Simulation summary

formula & method & remark & E$_{a}$ from the adsorbed reactant [eV] \\
\hline
decomposition of adsorbed Si(CH3)2 to adsorbed SiCH3 and adsorbed CH3 on the Cu(111) surface & rev-vdW-DF2 & this method missed its lab check & 1.03 \\